Computed values

r²SCAN gives HgSrGeSe4 (Ama2, orthorhombic) a powder d_eff of 19.9 pm/V, a maximum SHG coefficient d for parallel pump and harmonic polarizations of 30.2 pm/V and a Miller's ratio of 0.104 pm/V.

r²SCAN gives BaGeTeO6 (P312) a powder d_eff of 0.82 pm/V, a maximum SHG coefficient d for parallel pump and harmonic polarizations of 1.19 pm/V and a Miller's ratio of 0.072 pm/V.

r²SCAN gives BiCa4PO (I4mm, tetragonal) a powder d_eff of 3.62 pm/V, a maximum SHG coefficient d for parallel pump and harmonic polarizations of 7.72 pm/V and a Miller's ratio of 0.013 pm/V.

r²SCAN predicts that HfIn2MgO6 (R3, rhombohedral) has a powder d_eff of 1.80 pm/V, a maximum SHG coefficient d for parallel pump and harmonic polarizations of 2.50 pm/V and a Miller's ratio of 0.063 pm/V.

r²SCAN gives Ga4SrBaO8 (Imm2, orthorhombic) a powder d_eff of 1.07 pm/V, a maximum SHG coefficient d for parallel pump and harmonic polarizations of 1.98 pm/V and a Miller's ratio of 0.093 pm/V.

r²SCAN predicts that CsAsF4 (P2_1, monoclinic) has a powder d_eff of 0.29 pm/V, a maximum SHG coefficient d for parallel pump and harmonic polarizations of 0.49 pm/V and a Miller's ratio of 0.186 pm/V.

r²SCAN predicts that CdZnTe2 (R3m) has a powder d_eff of 52.6 pm/V, a maximum SHG coefficient d for parallel pump and harmonic polarizations of 85.3 pm/V and a Miller's ratio of 0.172 pm/V.

r²SCAN predicts that Ba3BO7P (P6_3mc, hexagonal) has a powder d_eff of 0.63 pm/V, a maximum SHG coefficient d for parallel pump and harmonic polarizations of 0.75 pm/V and a Miller's ratio of 0.079 pm/V.